First-principles data

When Au replacing Ga (AuGa) in wurtzite gallium(III) nitride (space group P63mc, #186) (charge -1, spin 1/2, about C3v symmetry, nucleus: N with 3 Ga at 1.92 Å and 1 Au at 2.15 Å, 2.15 Å from the atom with the most spin) is calculated with DD-PBE0 on HSE06 geometries, the isotropic ¹⁴N hyperfine coupling a is 31.1 MHz, the axial ¹⁴N hyperfine coupling b (A∥ = a + 2b) is 15.6 MHz, the quadrupole coupling eQVzz/h of ¹⁴N is 2.07 MHz and the net spin on the atom (in its Voronoi cell) is 0.311 electrons. When the reaction Si-O + NH3 → Si-NH2 + H-O of one molecule with one Si-O bond in amorphous phase of ZrSiO4 (one scissile bond (1.67 Å, chosen for a low TS), attacked Si center bound to 4 O, leaving-group O to 1 Si and 2 Zr at 98° and 105° to the scissile bond) is calculated with transition-state theory on r2SCAN+rVV10 (remark: not checked against measurements; a learned potential made the glass; other bonds change too; may be several orders of magnitude too high; the search is unsure in glasses with a metal; a higher saddle may lie on the way; no tunnelling or back reaction), the log10 of the rate per bond in s⁻¹ (in equilibrium with the gas at 1 bar, 25 °C) is -4.3.